DFT results

BaYZn₂Ge₂ [P3̄m1] | r2SCAN meta-GGA | imaginary dielectric function ε_2 (interband only) at 0.5 eV: 5.9 | imaginary dielectric function ε_2 (interband only) at 0.75 eV: 3.1 | imaginary dielectric function ε_2 (interband only) at 1 eV: 4.5 | imaginary dielectric function ε_2 (interband only) at 1.25 eV: 12 | imaginary dielectric function ε_2 (interband only) at 1.5 eV: 26 | imaginary dielectric function ε_2 (interband only) at 2 eV: 17
Y2Pd3Al5 [Ibam] | r2SCAN meta-GGA | imaginary dielectric function ε_2 (interband only) at 0.5 eV: 65 | imaginary dielectric function ε_2 (interband only) at 0.75 eV: 56 | imaginary dielectric function ε_2 (interband only) at 1 eV: 47 | imaginary dielectric function ε_2 (interband only) at 1.25 eV: 29 | imaginary dielectric function ε_2 (interband only) at 1.5 eV: 21 | imaginary dielectric function ε_2 (interband only) at 2 eV: 14
O3-NaTiS2 [R-3m] | r2SCAN meta-GGA | imaginary dielectric function ε_2 (interband only) at 3 eV: 3.8 | imaginary dielectric function ε_2 (interband only) at 5 eV: 8.8
VAs [I41md] | r2SCAN meta-GGA | imaginary dielectric function ε_2 (interband only) at 0.5 eV: 37 | imaginary dielectric function ε_2 (interband only) at 0.75 eV: 34 | imaginary dielectric function ε_2 (interband only) at 1 eV: 23 | imaginary dielectric function ε_2 (interband only) at 1.25 eV: 27 | imaginary dielectric function ε_2 (interband only) at 1.5 eV: 32 | imaginary dielectric function ε_2 (interband only) at 2 eV: 20